* monoclinic Fr2GeS3 (C2/m, no. 12): r²SCAN band gap E_g neglecting spin-orbit coupling (r2SCAN) 2.79 eV